Simulation summary

CsRbP2O5 (P1)
functional: DFT (r2SCAN)
remark: doubtful: it includes the strain energy of another functional's geometry
energy of formation: -2.14 eV per atom

TiRu2Al (P4/mmm)
functional: DFT (r2SCAN)
energy of formation: -0.83 eV per atom

GaNi6Si (P4/mmm)
functional: PET-OMat-S (machine-learned potential)
energy of formation: -0.37 eV per atom

Nb2Ni (Fmmm)
functional: hybrid DFT (HSE06)
energy of formation: -0.08 eV per atom

SrCaBi4O8 (Cm)
functional: DFT (LDA)
remark: doubtful: it includes the strain energy of another functional's geometry
energy of formation: -1.95 eV per atom

YbFe2O4 (C2/m)
functional: DFT-PBEsol
energy of formation: -1.93 eV per atom

LiMgPtSb (F-43m)
functional: LAK
energy of formation: -0.61 eV per atom

MoWTiHf2N5 (Imm2)
functional: DFT (r2SCAN)
remark: doubtful: it includes the strain energy of another functional's geometry
energy of formation: -1.23 eV per atom

Co3GeO4 (I-42m)
functional: RPA@r²SCAN
energy of formation: -0.97 eV per atom

MgIn2Te4 (Ama2)
functional: DFT (r2SCAN)
energy of formation: -0.63 eV per atom

BeCdSi2As4 (I-4)
functional: DFT (r2SCAN)
energy of formation: -0.21 eV per atom

SrNi2Pb2 (I4/mmm)
functional: hybrid DFT (HSE06)
energy of formation: -0.19 eV per atom